{"formula": "CsKSb (11-20) surface", "sg": "R-3m, rhombohedral", "xc": "r2SCAN+rVV10", "surface energy per unit area [J m⁻²]": 0.34}
{"formula": "BeRb2SnTe4", "sg": "C2/c, monoclinic", "xc": "DFT-HSE06", "calculated band gap [eV]": 1.12}
{"formula": "Ca2InPb (110) surface", "sg": "Fm-3m, cubic", "xc": "DFT-r2SCAN", "vacuum work function [eV]": 3.40}
{"formula": "Rb3Ba2Cu2", "sg": "P-6m2", "xc": "DFT-r2SCAN", "calculated density [g/cm^3]": 2.79, "energy relative to competing phases [meV atom⁻¹]": 31, "cohesion energy [eV per atom]": 2.01, "N(EF) [per eV per atom]": 0.82}
{"formula": "AlGaTm", "sg": "P-6m2, hexagonal", "xc": "DFT-PBEsol", "calculated density [g/cm^3]": 7.70, "N(EF) [per eV per atom]": 0.36}
{"formula": "Al9Ga6Mg3Sc2", "sg": "R-3m, rhombohedral", "xc": "DFT-r2SCAN", "second-largest principal plasma energy ħω_p as a fraction of the largest": 1, "flat-surface solar absorptance [%]": 23, "daylight transmittance at a film thickness of 10 nm [%]": 10, "−Re(ε)/Im(ε) at a wavelength of 532 nm": 0.75, "R(532 nm) [%]": 75, "difference in reflectivity between polarization directions at a wavelength of 532 nm [points]": 2}
{"formula": "AgPt2Sn3TmZr2", "sg": "P3m1, trigonal", "case": "carriers: holes", "xc": "a thermal average over PBEsol's bands (fitted to HSE06's)", "hole transport effective mass m*σ from HSE06 bands [m₀]": 0.594}
{"formula": "Al4BeMgMn2Mo3O16", "sg": "P3m1, trigonal", "xc": "DFT-HSE06", "calculated smallest valence-to-conduction band separation at the same k-point [eV]": 2.57, "calculated band gap with SOC [eV]": 2.38, "calculated density [g/cm^3]": 4.84, "energy relative to competing phases [meV atom⁻¹]": 29}
{"formula": "Ag2O4SiZn", "sg": "Pc, monoclinic", "xc": "r2SCAN, averaged at 300 K, over all directions", "⟨mh*⟩ [m₀]": 4.82}
{"formula": "Be3LaRh2", "sg": "P6/mmm, hexagonal", "xc": "DFT (LDA)", "G [GPa]": 50, "elastic modulus [GPa]": 134}
{"formula": "Ba3Si4P6", "sg": "P21/m", "xc": "DFT-HSE06", "HSE06 Fermi surface complexity factor for electrons": 2, "HSE06 conduction-band effective mass in the light-mass direction [m₀]": 0.17, "largest principal electron effective mass (HSE06) [m₀]": 1.55, "minimum vertical separation between the two lowest conduction bands near the CBM (HSE06) [eV]": 0.44, "assured n-type complexity factor calculated with the HSE06 hybrid functional": 2, "assured electron density-of-states effective mass (HSE06) [m₀]": 0.67}
{"formula": "AgGe2P3 (112) surface", "sg": "Imm2, orthorhombic", "xc": "r2SCAN+rVV10", "surface energy per unit area [J m⁻²]": 0.74}